Calculated properties

According to PBEsol+DMFT, CaV₂O₅ in P2₁/m, monoclinic has a largest local d moment surviving at long times in the paramagnet of 0.995 μ_B and a maximum equal-time d-shell moment of 1.578 μ_B. According to r2SCAN+rVV10, CoPtNi₂Si₅(112̄0) in P3m1, trigonal (3.7 Å thick film) has a surface formation energy of 1.65 J m⁻².